First-principles data

* amorphous SiO2 with 4.1 OH per nm², band of the Si-O stretch of OH bonded to Si (mixed with the motion of the slab's own bonds; one mode per cell) at the reacting site before the step O-H* + O-SiCl3* → (O)2SiCl2* + HCl (earlier: SiCl4 binds at O-H and loses Cl as HCl), 1.5 nm² cell: GGA-PBEsol (remark: not checked against measurements; one small patch, and a learned potential made the glass) IR band intensity per simulation cell (electric field along the surface normal) 8.8 km/mol
* amorphous Ga-Zn oxide (Ga:Zn = 1:5), Zn atom (bonded to 4 O at 1.91 to 2.05 Å) (the higher in coupling of 2 such), defect-free, quenched sample 2: LAK on r2SCAN geometries (remark: such values missed their lab check; a learned potential made the glass) ⁶⁷Zn quadrupole coupling C_Q (eQV_zz/h) 17.5 MHz
* fcc Cu(111) / 4 atomic planes of fcc Ir(111) / fcc Cu(111) junction, stacking sequence from the bottom, 13:12:13 surface-cell match, coherency strain at most 2.1%, relative azimuthal rotation of close-packed rows between neighbours 16° then 16°, untwinned leads of identical orientation: r²SCAN (remark: an idealized interface) out-of-plane separation Δz between adjacent Ir and lower Cu layers 2.15 Å, shortest Cu-Ir nearest-neighbor distance between the lower Cu slab and the Ir 2.56 Å
* gas-phase dissociative ionization e⁻ + AlHMe → AlMe⁺ + H + 2 e⁻: PBE0-D3(BJ)//ωB97X-D3(BJ) (remark: not checked against measurements) 0 K thermochemical limit for the reaction 9.65 eV
* a regular Si-O bond near the interface of monoclinic HfO2(001) on amorphous SiO2, 0.6 Å into the amorphous SiO2 from interface 1, total charge 0, reaction: Si-O + H2O → Si-OH + H-O: HSE06 + transition-state theory with a kT/h prefactor (remark: one path at one site in one model; the bonds that change differ from those named; not checked against measurements) log₁₀ of the forward reaction rate (s⁻¹) including zero-point energy at 125 °C -5.5, log₁₀ of the forward reaction rate (s⁻¹) including zero-point energy at 400 °C 2.3, decadic logarithm of the ZPVE-corrected rate constant of the reverse reaction in s⁻¹ at 125 °C -4.6, decadic logarithm of the ZPVE-corrected rate constant of the reverse reaction in s⁻¹ at 400 °C 2.8
* baddeleyite-type hafnium oxide, Cu replacing Hf, spin state with total moment 1 μB for defect charge 0 and 2 μB for defect charge -1, metastable form of the defect at charge -1: DD-r2SCAN (remark: the same atoms are lower as another defect; such values missed their lab check) free-to-bound emission linewidth at 0 K (electron capture in charge state 0) 0.58 eV
* wurtzite GaN in P63mc, Ge on N's site, net spin 1 μB at charge +4 and 2 μB at charge +3, in a metastable form at charge +4: HSE06 + one-dimensional multiphonon theory (remark: it has rearranged away from the named sites; one charge is never the lowest (negative U); the same atoms are lower as another defect; the spin is unsure; a lower electronic state was found; one vibration describes it poorly; from an extrapolated curve; other routes probably dominate; depends on where the coupling is taken; such values missed their lab check badly, and real capture can be far faster) σ_n(T = 300 K) for direct multiphonon capture of an electron at a defect of charge +4 2.9e-19 cm², σ_n(T = 150 K) for direct multiphonon capture of an electron at a defect of charge +4 1e-19 cm², σ_n(T = 450 K) for direct multiphonon capture of an electron at a defect of charge +4 8.5e-19 cm², direct multiphonon rate coefficient for electron capture at T = 300 K into the defect with initial charge q = +4 7.4e-12 cm³/s, E_a of the electron capture cross section around 300 K, defect initially in charge state +4 0.06 eV
* aqueous conversion of [Fe(HCO3)(OH)(H2O)4]⁺ (octahedral, sextet, ligand bound by 1 O, protonated at O) to [Fe(CO3)(H2O)4]⁺ (octahedral, sextet, ligand bound by 2 O), balanced by liquid water; ligand, in any protonation state: carbonate: r2SCAN-D4/SMD//B3LYP-D4 with no outer waters (remark: not checked against measurements) standard-state Gibbs free energy change (25 °C) 9.4 kJ/mol